First-principles data

r2SCAN predicts that monoclinic YPd8Ag2 (C2/m, No. 12) has a closest Pd–Pd contact distance of 2.78 Å, a Pd–Ag nearest-neighbor distance of 2.80 Å and an Y–Pd nearest-neighbor distance of 2.85 Å.

r2SCAN+rVV10 predicts that hexagonal UHBr2 (P6_3/mmc, No. 194) has a U–H nearest-neighbor distance of 2.29 Å and a U–Br nearest-neighbor distance of 3.02 Å.

r2SCAN gives NpPd2Au3 (Imm2) a closest Au–Au contact distance of 2.70 Å, a Pd–Au nearest-neighbor distance of 2.70 Å and a Np–Pd nearest-neighbor distance of 3.15 Å.

r2SCAN gives orthorhombic Mo2RuAl (Immm, No. 71) a closest Mo–Mo contact distance of 2.61 Å and a Ru–Al nearest-neighbor distance of 2.61 Å.

r2SCAN predicts that monoclinic Ba3Pu2MoO9 (P2/m, No. 10) has a Mo–O nearest-neighbor distance of 1.95 Å, a Pu–O nearest-neighbor distance of 2.18 Å and a Ba–O nearest-neighbor distance of 2.89 Å.

r2SCAN+rVV10 predicts that KAg2Sb2 (C2/m) has an Ag–Sb nearest-neighbor distance of 2.81 Å and a K–Ag nearest-neighbor distance of 3.49 Å.

r2SCAN+rVV10 predicts that C13H12N2O5 (P-1) has a C–H nearest-neighbor distance of 1.08 Å, a C–O nearest-neighbor distance of 1.21 Å, an O–N nearest-neighbor distance of 1.21 Å, a closest C–C contact distance of 1.35 Å and a C–N nearest-neighbor distance of 1.37 Å.

r2SCAN+rVV10 gives rhombohedral PbIn6Cl8 (R-3, No. 148) an In–Cl nearest-neighbor distance of 2.80 Å and a Pb–Cl nearest-neighbor distance of 2.85 Å.

r2SCAN predicts that orthorhombic Co5Si (Cmmm, No. 65) has a closest Co–Co contact distance of 2.44 Å and a Co–Si nearest-neighbor distance of 2.47 Å.

r2SCAN gives orthorhombic CsWAsO6 (Ima2, No. 46) a W–O nearest-neighbor distance of 1.81 Å, an As–O nearest-neighbor distance of 1.82 Å and a Cs–O nearest-neighbor distance of 3.01 Å.

r2SCAN+rVV10 gives triclinic C9H16Cl2NO8Pr (P-1, No. 2) a H–O nearest-neighbor distance of 0.97 Å, a H–C nearest-neighbor distance of 1.08 Å, a C–O nearest-neighbor distance of 1.25 Å, a N–C nearest-neighbor distance of 1.35 Å, a H–Cl nearest-neighbor distance of 2.05 Å and a Pr–O nearest-neighbor distance of 2.44 Å.

r2SCAN predicts that monoclinic AgSbSO2F6 (P2_1/c, No. 14) has a S–O nearest-neighbor distance of 1.44 Å, a Sb–F nearest-neighbor distance of 1.90 Å and an Ag–F nearest-neighbor distance of 2.47 Å.

r2SCAN+rVV10 predicts that triclinic C24H12I4N2 (P-1, No. 2) has a C–H nearest-neighbor distance of 1.08 Å, a closest C–C contact distance of 1.22 Å, a C–N nearest-neighbor distance of 1.31 Å and a C–I nearest-neighbor distance of 2.11 Å.

r2SCAN gives Sr2Ir3InSn4 (P-4m2) an Ir–Sn nearest-neighbor distance of 2.62 Å, an In–Sn nearest-neighbor distance of 2.82 Å and a Sr–Sn nearest-neighbor distance of 3.45 Å.

r2SCAN predicts that orthorhombic ErPdAs (Pnma, No. 62) has a Pd–As nearest-neighbor distance of 2.59 Å and an Er–As nearest-neighbor distance of 2.87 Å.

r2SCAN+rVV10 gives Ba4CaCl10 (R-3m) a Ca–Cl nearest-neighbor distance of 2.77 Å and a Ba–Cl nearest-neighbor distance of 3.11 Å.

r2SCAN predicts that orthorhombic Ti2VGa (Ama2, No. 40) has a closest Ti–Ti contact distance of 2.49 Å, a Ti–V nearest-neighbor distance of 2.49 Å and a Ti–Ga nearest-neighbor distance of 2.76 Å.

r2SCAN gives Hf4AlAsN2 (P-6m2) a Hf–N nearest-neighbor distance of 2.26 Å, a Hf–As nearest-neighbor distance of 2.67 Å and a Hf–Al nearest-neighbor distance of 2.94 Å.

r2SCAN+U predicts that triclinic Cs2Cu3CoF12 (P1, No. 1) has a Co–F nearest-neighbor distance of 1.83 Å, a Cu–F nearest-neighbor distance of 1.87 Å and a Cs–F nearest-neighbor distance of 2.99 Å.

r2SCAN gives monoclinic SrCa5Ag6 (P2/m, No. 10) a Ca–Ag nearest-neighbor distance of 3.14 Å and a Sr–Ag nearest-neighbor distance of 3.29 Å.

r2SCAN predicts that tetragonal RhIrIn2 (P4/mmm, No. 123) has an Ir–In nearest-neighbor distance of 2.78 Å and a Rh–In nearest-neighbor distance of 2.78 Å.

r2SCAN predicts that monoclinic strontium metaphosphate (SrP2O6) (P2_1/c, No. 14) has a P–O nearest-neighbor distance of 1.49 Å and a Sr–O nearest-neighbor distance of 2.50 Å.

r2SCAN gives tetragonal Bi2IrO6 (P4_2/mnm, No. 136) an Ir–O nearest-neighbor distance of 1.92 Å and a Bi–O nearest-neighbor distance of 2.25 Å.

r2SCAN gives tetragonal ThIr2Ge2 (P4/nmm, No. 129) an Ir–Ge nearest-neighbor distance of 2.44 Å and a Th–Ir nearest-neighbor distance of 3.24 Å.

r2SCAN+rVV10 predicts that monoclinic CsPu2Br6 (C2/m, No. 12) has a Pu–Br nearest-neighbor distance of 2.92 Å and a Cs–Br nearest-neighbor distance of 3.54 Å.

r2SCAN gives orthorhombic Sc3Rh2Ga9 (Immm, No. 71) a closest Ga–Ga contact distance of 2.47 Å, a Rh–Ga nearest-neighbor distance of 2.57 Å, a Sc–Rh nearest-neighbor distance of 2.91 Å and a Sc–Ga nearest-neighbor distance of 2.96 Å.

r2SCAN+rVV10 gives trigonal BaEu2I6 (P-31m, No. 162) a Eu–I nearest-neighbor distance of 3.23 Å and a Ba–I nearest-neighbor distance of 3.43 Å.

r2SCAN predicts that orthorhombic Ti3Mo (Immm, No. 71) has a Ti–Mo nearest-neighbor distance of 2.59 Å.

r2SCAN predicts that IrPtZn4Ge2 (P-6m2) has an Ir–Ge nearest-neighbor distance of 2.43 Å, a Pt–Ge nearest-neighbor distance of 2.43 Å, an Ir–Zn nearest-neighbor distance of 2.60 Å and a Pt–Zn nearest-neighbor distance of 2.66 Å.

r2SCAN+rVV10 gives orthorhombic C5H6O2 (P2_12_12_1, No. 19) a H–O nearest-neighbor distance of 0.99 Å, a C–H nearest-neighbor distance of 1.08 Å and a C–O nearest-neighbor distance of 1.23 Å.

r2SCAN gives hexagonal LiTaSeS (P6_3mc, No. 186) a Ta–S nearest-neighbor distance of 2.51 Å, a Li–S nearest-neighbor distance of 2.54 Å and a Ta–Se nearest-neighbor distance of 2.60 Å.

r2SCAN+rVV10 predicts that rhombohedral NaY2US6 (R3, No. 146) has a U–S nearest-neighbor distance of 2.62 Å, an Y–S nearest-neighbor distance of 2.70 Å and a Na–S nearest-neighbor distance of 2.77 Å.